Calculated properties

[HISS] BaMgAsF, (100) film, about 11 Å thick (on the ordered crystal's own axes), with Bi for the outermost As: valence band maximum below the vacuum level = 3.5 eV
[TASK] YTaN₂O in Pmc2₁, orthorhombic, (110) slab, 12.5 Å film: valence band maximum below the vacuum level = 5.8 eV
[DFT-LDA] strontium lead selenide SrPbSe₂ in R-3m, rhombohedral, (11-20) slab, 4.4 Å film: valence band maximum below the vacuum level = 4.8 eV
[HISS] ZrTi3Se8, neutral Se vacancy (next to 2 Ti and 1 Zr) in a sheet, 36-atom cell (remark: doubtful): valence band maximum below the vacuum level = 6.2 eV
[r2SCAN+SOC] calcium bismuth fluoride Ca₂BiF in P2₁/c, monoclinic, (001) slab, 13.8 Å film: valence band maximum below the vacuum level = 3.2 eV
[r2SCAN meta-GGA] RuPS in P2₁/c, monoclinic, (100) slab, 5.3 Å film: valence band maximum below the vacuum level = 5.0 eV
[PBEsol+D3] trigonal bismuth fluoride, (0001) slab, 10.7 Å film: valence band maximum below the vacuum level = 8.1 eV
[r2SCAN+D3(BJ)] zinc antimonide ZnSb₂ in P4₃2₁2, tetragonal, (001) slab, 10.5 Å film: valence band maximum below the vacuum level = 4.6 eV
[HSE06 hybrid DFT] thallium gold iodide TlAuI₆ in C2/m, monoclinic, (100) slab, 21.6 Å film: valence band maximum below the vacuum level = 6.3 eV
[TASK] HfSnS₃Se in Imm2, orthorhombic, (110) slab, 5.2 Å film: valence band maximum below the vacuum level = 6.2 eV
[WC] HgGeSe in P3m1, trigonal, (11-20) slab, 7.9 Å film: valence band maximum below the vacuum level = 4.7 eV
[rVV10] AsSe₂ in C2/m, monoclinic, freestanding sheet, 3 layers: valence band maximum below the vacuum level = 4.9 eV
[HSEsol] Mg2HgZnTe4 in P3m1, (11-20) surface, 6.7 Å film: valence band maximum below the vacuum level = 6.0 eV
[HSEsol] Bi₃SbS₆, thin film exposing the (110) face, about 8 Å thick (on the ordered crystal's own axes): valence band maximum below the vacuum level = 5.5 eV
[rMS-RPBEl] SiGe in Pnnm, (010) surface, 11.8 Å film, hydrogen-capped: valence band maximum below the vacuum level = 4.5 eV
[HSE06 hybrid DFT] ordered Mg₀.₅Hg₀.₂₅Zn₀.₂₅S in P3m1, trigonal, (11-20) slab, 9.9 Å film: valence band maximum below the vacuum level = 6.4 eV
[TM] InGa4As2Sb3 in I-4m2, (100) surface, 4.3 Å film: valence band maximum below the vacuum level = 4.7 eV
[WC] In₅NP₃As in R3m, rhombohedral, (11-20) slab, 6.1 Å film: valence band maximum below the vacuum level = 4.9 eV
[DFT-LDA] CaNiAsN in P4/nmm, tetragonal, (100) slab, 3.7 Å film: valence band maximum below the vacuum level = 3.2 eV
[DFT (PBEsol)] ordered Mg₀.₂₅Cd₀.₇₅S₀.₇₅Se₀.₂₅ in Cm, monoclinic, (010) slab, 10.3 Å film: valence band maximum below the vacuum level = 6.0 eV
[DFT (PBEsol)] yttrium indium selenide YInSe₃ in P2₁/m, monoclinic, (010) slab, 14.5 Å film: valence band maximum below the vacuum level = 5.5 eV
[HSEsol] Ca₂Pb (dicalcium plumbide) in Pnma, orthorhombic, (100) slab, 18.4 Å film: valence band maximum below the vacuum level = 2.7 eV
[TM] LaAlO₃ (lanthanum aluminum oxide) in C2/c, monoclinic, (010) slab, 9.8 Å film: valence band maximum below the vacuum level = 5.3 eV
[HISS] SrO₂ (strontium peroxide) in C2/c, monoclinic, (010) slab, 7.6 Å film: valence band maximum below the vacuum level = 5.2 eV